Simulation summary

At the DFT-r2SCAN level, AlP$_3$ in R$\bar{3}$m shows a mean density of states in a window of roughly ±0.2 eV centred on E$_F$ of 0.040 states/eV per atom.